| formula | symmetry | theory | magnetization M [μ_B/atom] |
|---|---|---|---|
| Rb2LiPuBr5 | Cmc21 | r2SCAN+rVV10 | 0.67 |
| Co1 Fe4 Ti5 | P4/mmm | DFT-r2SCAN | 0.11 |
| Fe2 Ir3 Zn1 | P4/mmm | DFT-r2SCAN | 1.52 |
| Ba3 Ir1 Lu2 O9 | P-3m1 | DFT-r2SCAN | 0.00 |
| Ni5 Zn1 | Pmmn | DFT-r2SCAN | 0.43 |
| RaRhF6 | R-3m | DFT-r2SCAN | 0.12 |
| F6 Mn1 Sr1 | R-3m | r2SCAN+U | 0.38 |
| C3 La1 Mn2 | Cmcm | DFT-r2SCAN | 0.00 |
| Fe2 Ni1 | C2/m | DFT-r2SCAN | 2.13 |
| Ba6 Cl2 O12 Ru3 | P-3m1 | DFT-r2SCAN | 0.00 |
| Bi1 Na2 O6 Pu1 | R3 | r2SCAN+U | 0.00 |
| C28H18Cl6Cu2N2O16 | P-1 | r2SCAN+rVV10 | 0.00 |